DFT results

HSE predicts that YPd2In3 (#191) has an energy of formation of -0.7 eV per atom.
HSE gives Mn4As3 (#12) (remark: not the ground state; doubtful: it includes the strain energy of another functional's geometry) an energy of formation of 0.0 eV per atom.
HSE gives NbMo3 (#71) an energy of formation of -0.1 eV per atom.
PET-OMat-S (machine-learned potential) gives Fe5Ga (#123) an energy of formation of 0.0 eV per atom.